At the HSE level, Na3YF6 (sodium hexafluoroyttrate) (No. 225) shows a calculated smallest valence-to-conduction band separation at the same k-point of 7.34 eV.
According to r2SCAN, from the Fermi surface, AgMo6Se2S6 (R-3) has a ⟨ωp⟩ of 1.74 eV.
At the r²SCAN level, Be2Th3Si2O4 (I4/mmm) shows a mean atomic volume of 15.4 Å^3/atom.
At the r2SCAN, for the best-conducting or the mean polarisation level, LuBe13 intermetallic (No. 226) (remark: above a zero of ε1 at 1.43 eV that is too damped to count) shows an energy ħω_pl of the lowest plasma resonance (highest-conductivity or mean polarisation) of 18.24 eV.
According to r²SCAN, InCN2 (No. 166) has a calculated VBM–CBM gap of 0.00 eV.
At the r2SCAN, static, by perturbation theory level, AlN (aluminum nitride) shows a powder average of the second-order non-linear coefficient d at zero frequency of 1.56 pm/V and a static SHG d_max (parallel polarizations) of 3.64 pm/V.
According to r²SCAN, HfOF2 (hafnium oxydifluoride) (No. 166) has a high-frequency dielectric constant of 2.54, a frequency of the lowest-lying optic mode at the zone centre of 59 cm^-1 and a highest zone-centre phonon wavenumber with the longitudinal-optical (LO) correction of 788 cm^-1.
According to GGA-PBEsol, Sc4Zr4Pt7Cu (P-43m) (wavelength: 633, thickness: 10) has a minimum plasma frequency over polarization directions of 5.34 eV, a middle principal plasma frequency normalised by the highest of 1, a reflectance (633 nm) of 62 %, a −ε′/ε″ (633 nm) of 0.77, a CIE 1976 lightness (L*) of 77 and an a* of -1.